Calculated properties

Task: estimate the HSE result for a neutral antimony-on-arsenic antisite (site 2 of 3) in Al6As5Sb [R3, No. 146] (48-atom cell).
Answer: mean outward shift of the defect site's first shell of neighbours 0.143 Å and largest shift of a host atom 0.146 Å

Q: What does r²SCAN give for a neutral nickel-on-iron antisite (site 2 of 6) in Ni4PtCoFe6 [Cm, No. 8] (36-atom cell)?
A: The mean outward shift of the defect site's first shell of neighbours is -0.032 Å and the largest shift of a host atom is 0.067 Å.

Task: estimate the r²SCAN result for a neutral Ag vacancy in ScPdAuAg [I-4m2] (32-atom cell).
Answer: mean outward shift of the defect site's first shell of neighbours -0.044 Å and largest shift of a host atom 0.106 Å

Task: estimate the r²SCAN result for a neutral gallium-on-silver antisite in Ga2Ag3Ca [P6/mmm, No. 191] (36-atom cell).
Answer: mean outward shift of the defect site's first shell of neighbours -0.015 Å and largest shift of a host atom 0.075 Å

Task: estimate the r²SCAN result for a neutral cesium monovacancy in SnCdKCs [Amm2, No. 38] (32-atom cell).
Answer: mean outward shift of the defect site's first shell of neighbours -0.164 Å and largest shift of a host atom 1.061 Å

Task: estimate the r²SCAN result for a neutral Si vacancy (next to 4 Mo, 2 Si and 4 Ta) in Ta2WMo2Si3 [C2/c] (32-atom cell).
Answer: mean outward shift of the defect site's first shell of neighbours -0.026 Å and largest shift of a host atom 0.067 Å

Task: estimate the r²SCAN result for a neutral Ag-on-Pd antisite in SrPdAg4 [P-6m2] (36-atom cell).
Answer: mean outward shift of the defect site's first shell of neighbours 0.024 Å and largest shift of a host atom 0.096 Å

Task: estimate the r²SCAN result for a neutral scandium monovacancy (14-fold site) in Ga3PdSc4 [P4/mmm, No. 123] (32-atom cell).
Answer: mean outward shift of the defect site's first shell of neighbours -0.065 Å and largest shift of a host atom 0.623 Å

Q: What does r²SCAN give for a neutral silver monovacancy in AgAu4Pt [Cmc21, No. 36] (36-atom cell)?
A: The mean outward shift of the defect site's first shell of neighbours is -0.048 Å and the largest shift of a host atom is 0.140 Å.

Q: What does r²SCAN give for a neutral La vacancy (site 4 of 5) in La14InSn [P4/mmm] (32-atom cell)?
A: The mean outward shift of the defect site's first shell of neighbours is -0.152 Å and the largest shift of a host atom is 0.471 Å.

Task: estimate the r²SCAN result for a neutral La vacancy in SrLaRu2Si2 [P4mm] (24-atom cell).
Answer: mean outward shift of the defect site's first shell of neighbours -0.019 Å and largest shift of a host atom 0.112 Å

Q: What does rVV10 give for a neutral iodine monovacancy (next to 2 Cd and 1 Sn) in Sn2CdI6 [C2/m, No. 12] (27-atom cell)?
A: The mean outward shift of the defect site's first shell of neighbours is 0.048 Å and the largest shift of a host atom is 0.418 Å.

Task: estimate the r²SCAN result for a neutral tungsten monovacancy (next to 4 Mo and 4 Ta) in Mo3W4Ta [Pmmm, No. 47] (32-atom cell).
Answer: mean outward shift of the defect site's first shell of neighbours -0.038 Å and largest shift of a host atom 0.063 Å

Q: What does r²SCAN give for a neutral In-on-As antisite (next to 1 Ca, 3 In and 3 Sr) in Sr2CaIn2As4 [P-1] (36-atom cell)?
A: The mean outward shift of the defect site's first shell of neighbours is 0.025 Å and the largest shift of a host atom is 0.574 Å.

Task: estimate the GGA-PBEsol result for a neutral rhodium monovacancy in Ni5Rh4Fe4 [P-1, No. 2] (26-atom cell).
Answer: mean outward shift of the defect site's first shell of neighbours -0.045 Å and largest shift of a host atom 0.119 Å

Q: What does GGA-PBEsol give for a neutral tellurium monovacancy in Tl2MgSiTe4 [I-42m, No. 121] (32-atom cell)?
A: The mean outward shift of the defect site's first shell of neighbours is -0.188 Å and the largest shift of a host atom is 0.337 Å.